Computed values

[HSE06] Y3In5S12 [P2_1/m, #11], (10-1) face, terminated by half a layer of Y over InS, from the bulk band edges: ionization energy = 6.4 eV